- Ta<sub>3</sub>Fe<sub>8</sub>Al [No. 156]: DFT (PBE) volume 12.8 Å³/atom